We ran HSE06 hybrid DFT on the strontium tin oxide Sr6Sn2O (space group P21/c) and found that its theoretical max. energy gap near EF is 0.477 eV and its theoretical E_gap (HOMO-LUMO) is 0.477 eV.
When an aluminum atom occupying an iron lattice site (Al_Fe) (site 1 of 2) in cesium iron oxide Cs6Fe2O5 (space group Cm) (substitution level 1/4) is calculated with r2SCAN meta-GGA (remark: doubtful), the theoretical max. energy gap near EF is 0.786 eV.